Calculated properties

Crystal	Symmetry	Functional	Volume per atom [Å³ per atom]
rhombohedral Al2Mo3O12	R-3c	r2SCAN+U	16.1